{"formula": "gaseous Al(hfac)I2", "case": "hfac: hexafluoroacetylacetonate", "xc": "PBE0-D3(BJ)", "r(Al–I) between the central atom and the ligand [Å]": 2.465, "r(Al–O) between the central atom and the ligand [Å]": 1.83, "q_IAO(Al) of the central atom [e]": 0.84, "Q_Bader(Al), central atom [e]": 2.38}
{"formula": "the product complex of the gas-phase ligand exchange HfI4 + Al(CH3)3 → Hf(CH3)I3 + Al(CH3)2I", "case": "singlet", "xc": "ωB97X-D3(BJ)", "d(Al–I) for the bond formed by the reaction [Å]": 2.64, "Mayer bond index of the Al-I bond that the reaction creates": 0.60}
{"formula": "TiI4 + Al(CH3)3 → Ti(CH3)I3 + Al(CH3)2I ligand-exchange transition state in the gas phase", "case": "singlet PES, step 1/2", "xc": "ωB97X-D3(BJ)", "d(Al–I) for the bond formed by the reaction [Å]": 2.80, "Mayer bond index of the Al-I bond that the reaction creates": 0.29}
{"formula": "product complex of the vapor-phase ligand redistribution TiI4 + AlCl3 → TiClI3 + AlCl2I", "case": "spin-zero state", "xc": "ωB97X-D3(BJ)", "d(Al–I) for the bond formed by the reaction [Å]": 2.44, "Mayer bond index of the Al-I bond that the reaction creates": 1.23}
{"formula": "initial complex of TaI5 with AlH(CH3)2 on the gas-phase ligand-exchange pathway to TaHI4 + Al(CH3)2I", "case": "spin-zero state", "xc": "ωB97X-D3(BJ)", "d(Al–I) for the bond formed by the reaction [Å]": 2.85, "Mayer bond index of the Al-I bond that the reaction creates": 0.34}
{"formula": "intermediate in the gas-phase ligand-exchange reaction CuI + AlH3 → CuH + AlH2I", "case": "singlet spin state, old bonds retained alongside the new", "xc": "ωB97X-D3(BJ)", "d(Al–I) for the bond formed by the reaction [Å]": 2.73, "Mayer bond index of the Al-I bond that the reaction creates": 0.56}
{"formula": "gaseous AlI⁻", "case": "doublet, anion of: aluminium monoiodide", "xc": "ωB97X-D3(BJ)", "Al–I distance [Å]": 2.688}